compound & symmetry & system & functional & remark & result \\
\hline
Mg2C3 & C2/m, No. 12 & point defect Cd_Mg, substituted fraction x = 1/24 & DFT-PBEsol & - & substitution energy 2.1 eV \\
GaIn2ScN4(010) slab & C2/m, No. 12 & 4.8 Å thick film & AM05 & doubtful & work function 4.1 eV \\
Al12GeP7As2Sb2 & P1 & close pair & DFT-HSE06 & doubtful: it includes the strain energy of another functional's geometry & interaction energy of the pair (negative for attraction) -0.551 eV \\
RhO2(111) slab & Pa-3, No. 205 & 8.3 Å thick film & DFT-HSE06 & - & calculated band gap 0.0 eV \\